Calculated properties

Task: estimate the B3LYP-D4/C-PCM with no outer waters result for the neutral complex [Mg(OH)2(H2O)4] in water (geometry: distorted octahedral, multiplicity: 1).
Answer: d(Mg–OH) 1.993 angstrom, d_min(Mg–OH2) 2.139 angstrom and longest Mg–OH2 bond length 2.223 angstrom